Crystal; Theory; Remark; Result
Bi on CdZnTe2(001); r²SCAN with HSE06 band edges; "this method failed a lab check: a barrier's change between two contacts on one III–V crystal; this method failed a lab check: a barrier's change between two nitrides or other such compounds on Si or Ge"; "n-type barrier height 0.968 eV; p-type barrier height 0.509 eV"
Sc3Si5 on CdZnTe2(001); r²SCAN with HSE06 band edges; "this method failed a lab check: a barrier's change between two contacts on one III–V crystal; this method failed a lab check: a barrier's change between two nitrides or other such compounds on Si or Ge"; "n-type barrier height 0.166 eV; p-type barrier height 1.31 eV"
V(100)/LaP(100) contact; r²SCAN+rVV10 with HSE06 band edges; this method failed a lab check: a barrier's change between two metals on one substrate; "n-type barrier height -0.583 eV; p-type barrier height 0.658 eV"
Pd(001)/SrHfO3(001) interface; r²SCAN+rVV10 with HSE06 band edges; -; n-type barrier height 2.63 eV
Hf0.6Ba0.4O1.6/4H-SiC gate stack; r²SCAN with hybrid band edges; "a learned potential made the glass; this method failed a lab check: barrier for electrons"; electron barrier height 0.399 eV
Nb5Se4(100)/CaF2(111) contact; r²SCAN+rVV10 with HSE06 band edges; this method failed a lab check: a barrier's change between two metals on one substrate; "n-type barrier height 2.54 eV; p-type barrier height 6.96 eV"
CuAl2(110)/YN(100) contact; r²SCAN+rVV10 with HSE06 band edges; this method failed a lab check: a barrier's change between two metals on one substrate; "n-type barrier height -0.383 eV; p-type barrier height 1.45 eV"
monolayer SnS2 on Rh(111); r²SCAN+rVV10 with HSE06 band edges; "the sheet didn't stay whole; this method failed a lab check: a barrier's change between two contacts, against spectra"; "n-type barrier height 0.432 eV; p-type barrier height 2.03 eV"
Co(0001) on WO3(010) (monoclinic tungsten trioxide structure); r²SCAN+rVV10 with HSE06 band edges; -; n-type barrier height -0.0131 eV
I4/mmm TiAl3(001) on I4/mmm Ba2SnO4(001); r²SCAN+rVV10 with HSE06 band edges; this method failed a lab check: a barrier's change between two metals on one substrate; "n-type barrier height 0.601 eV; p-type barrier height 3.82 eV"
TiSi on In2AsP(110); r²SCAN with HSE06 band edges; "this method failed a lab check: a barrier's change between two contacts on one III–V crystal; this method failed a lab check: a barrier's change between two nitrides or other such compounds on Si or Ge"; "n-type barrier height -0.0683 eV; p-type barrier height 0.819 eV"
Au(111)/rhombohedral LaAlO3(11-20) contact; r²SCAN+rVV10 with HSE06 band edges; this method failed a lab check: a barrier's change between two metals on one substrate; "n-type barrier height 2.04 eV; p-type barrier height 3.21 eV"
Nb3Pt(100)/MgGeP2(001) contact; r²SCAN+rVV10 with HSE06 band edges; this method failed a lab check: a barrier's change between two metals on one substrate; "n-type barrier height 0.698 eV; p-type barrier height 1.39 eV"
TiAl3(101)/Cu2CdSiS4(010) contact; r²SCAN+rVV10 with HSE06 band edges; this method failed a lab check: a barrier's change between two metals on one substrate; "n-type barrier height 1.09 eV; p-type barrier height 1.27 eV"
P4/mmm MnPt(110) on P63/mmc MoTe2(0001); r²SCAN+rVV10 with HSE06 band edges; this method failed a lab check: a barrier's change between two metals on one substrate; "n-type barrier height 0.323 eV; p-type barrier height 0.885 eV"
Ir(001)/ZnTiO3(10−14) interface; r²SCAN+rVV10 with HSE06 band edges; -; n-type barrier height 1.95 eV